Computed values

Crystal, Theory, Remark, Result
free-standing 2H-MoS2 monolayer with P replacing one S atom and a neighbouring S atom missing from the same plane, dielectric-dependent range-separated hybrid r2SCAN, -, most stable charge with Fermi level in mid gap -1 e; highest stable charge 1 e; lowest stable charge -1 e
the gas-phase ion-pair formation e⁻ + AlHMe → AlMe⁺ + H⁻ + e⁻, r2SCAN-D4//ωB97X-D3(BJ), not checked against measurements, thermochemical threshold energy at 0 K 9.08 eV